Calculated properties

Formula	Case	Method	Wiberg bond order from Pd to the ligand's carboxyl O	Wiberg bond order from Pd to water
aqueous [Pd(C3H2O4)(H2O)2]	square planar, singlet, ligand bound by 2 carboxyl O; ligand, in any protonation state: malonate	ωB97M-V/SMD//B3LYP-D4 with no outer waters	0.43	0.26
aqueous [Pd(C2O4)(H2O)2]	square planar, singlet, ligand bound by 2 carboxyl O; ligand, in any protonation state: oxalate	ωB97M-V/SMD//B3LYP-D4 with no outer waters	0.42	0.26